{"formula": "tetragonal Mo₂MgSi₂ (100) surface", "sg": "P4/mbm", "case": "9.9-Å-thick slab", "xc": "PET-OMAD-S (machine-learned potential)", "surface energy per unit area [J/m^2]": 2.50}
{"formula": "Mg2Sc6O", "sg": "Fm-3m", "case": "(111) surface, 5.2 Å film", "xc": "r2SCAN", "calculated band gap [eV]": 0.00}
{"formula": "Pt3ZrTeSe7", "sg": "P3m1", "case": "Br substituting for Se (site 7 of 7), 1 in 21", "xc": "rVV10", "DOS near EF (about ±0.4 eV) [states/eV per atom]": 0.352}
{"formula": "trigonal Sc₁₀Ge₃Te₃", "sg": "P31m", "case": "arsenic at the germanium position (AsGe), 1 out of 9", "xc": "WC", "remark": "doubtful: it includes the strain energy of another functional's geometry", "ΔE_sub [eV]": -0.66}
{"formula": "CuAlGe", "sg": "F-43m", "case": "(110) surface, 4.1 Å film", "xc": "HSE06", "remark": "doubtful", "E_vac − EF [eV]": 4.41}
{"formula": "YSbS3", "sg": "P21/m", "case": "(010) surface, 10.1 Å film", "xc": "PET-OMAD-S (machine-learned potential)", "surface energy per unit area [J/m^2]": 0.50}
{"formula": "tetragonal Al₆NiRu₅", "sg": "P4/mmm", "xc": "r2SCAN", "DOS near EF (about ±0.4 eV) [states/eV per atom]": 0.607}
{"formula": "MgCd2HgSeTe3", "sg": "P1", "xc": "r2SCAN", "volume per atom [Å^3/atom]": 33.3}